DFT results

At the PBEsol level, tetragonal TaPdAl (I4mm) shows a ρ × λ (directional average) of 16.68 10⁻¹⁶ Ω m², a ρλ perpendicular to the c-axis of 14.22 10⁻¹⁶ Ω m², a ρλ figure of merit for c-axis transport of 25.45 10⁻¹⁶ Ω m², a Voigt-Reuss-Hill Poisson ratio ν_VRH of 0.298, a polycrystalline longitudinal elastic wave velocity v_l of 5.203 km/s and a speed of sound (shear waves, polycrystal) of 2.793 km/s. According to r2SCAN, tetragonal Ba2LuO3Br (P4/nmm) has a static k value of 23.6.